Calculations on BiPd2O4 [P-1] with DFT-r2SCAN yield a density of 8.93 g/cm³, an energy above competing phases of -17 meV/atom, a cohesive energy of 3.98 eV/atom and a states at Fermi level of 0.26 per eV per atom.

Calculations on Ca2NiCoN2 [P42/mnm] with DFT-r2SCAN yield a density of 4.25 g/cm³, an energy above competing phases of 9 meV/atom, a cohesive energy of 4.58 eV/atom and a states at Fermi level of 0.23 per eV per atom.